First-principles data

Calculations on B1 magnesium sulfide with r2SCAN yield a mass density of 2.66 g/cm^3, a ΔE vs. competing phases of -842 meV per atom and an E_coh of 4.01 eV atom⁻¹. In experiments on it, the density is 2.68 g/cm³ (cubic, theoretical density) and the cohesive energy is 185 kcal/mol (298 K). With r2SCAN, we obtain for SrCa2LaNiFeNb2O12 [Cc, No. 9] a mass density of 5.41 g/cm^3, a ΔE vs. competing phases of 31 meV per atom and an E_coh of 6.19 eV atom⁻¹. With PBEsol, we obtain for Ru3Rh [P6_3/mmc, No. 194] a mass density of 12.58 g/cm^3 and a density of states at the Fermi level of 0.86 per eV per atom. Calculations on Au2P11 [C2/m, No. 12] (nonmagnetic calculation) with r2SCAN+rVV10 yield a mass density of 4.68 g/cm^3, an E_coh of 3.64 eV atom⁻¹ and a density of states at the Fermi level of 0.024 per eV per atom. Calculations on NiMoN2 [P63/mmc] with r2SCAN yield a mass density of 8.05 g/cm^3, a ΔE vs. competing phases of 5 meV per atom, an E_coh of 5.29 eV atom⁻¹ and a density of states at the Fermi level of 0.07 per eV per atom. With r2SCAN, we obtain for TiZnSn6 [P-3, No. 147] a mass density of 5.75 g/cm^3, a ΔE vs. competing phases of 77 meV per atom, an E_coh of 3.25 eV atom⁻¹ and a density of states at the Fermi level of 0.16 per eV per atom. Calculations on CuAl [P2_13, No. 198] with r2SCAN yield a mass density of 5.64 g/cm^3, an E_coh of 3.91 eV atom⁻¹ and a density of states at the Fermi level of 0.244 per eV per atom. Measurements on CuAl (η, C2/m) find a density of 5.31 g/cm³. Calculations on GeO (germanium monoxide) [Pca2_1, No. 29] with r2SCAN+rVV10 yield a mass density of 4.67 g/cm^3 and an E_coh of 4.71 eV atom⁻¹.